Formula; Method; Smallest cross-interface atomic separation [angstrom]; Interface dipole potential step ΔV [eV]
TaC(100) on a BaMg2As2(10-11) substrate; r2SCAN+rVV10; 2.40; 0.567